Calculated properties

crystal, space group, system, theory, quadrupole coupling eQVzz/h of ¹¹⁵In [MHz], net spin on the atom (in its Voronoi cell) [electrons]
bixbyite In₂O₃, -, "defect pair of substitutional zinc on the indium site and substitutional nitrogen on the oxygen site, charge +1, spin 1/2, on the In site with 6 O at a mean 2.19 Å, about C1 symmetry, nucleus: In with 5 O at 2.16 to 2.20 Å and 1 N at 2.27 Å, 2.27 Å from the atom with the most spin", r²SCAN on HSE06 geometries, 119, -0.002
β-Ga₂O₃, No. 12, "defect pair of a vacant gallium site and substitutional indium on the gallium site, charge -1, spin 1, on the Ga site with 4 O at a mean 1.84 Å and the Ga site with 6 O at a mean 2.00 Å, about Cs symmetry, nucleus: In with 6 O at 2.08 to 2.23 Å, part of the defect, 3.51 Å from the atom with the most spin", PBEsol on HSE06 geometries, 128, 0.000